First-principles data

With diffusion Monte Carlo on cohesion (with LDA's fixed nodes, against r2SCAN+rVV10), we obtain for AlSbO4 (aluminum antimonate) (P-421m) a change in cohesive energy on going from DFT to diffusion QMC of -0.07 eV atom⁻¹.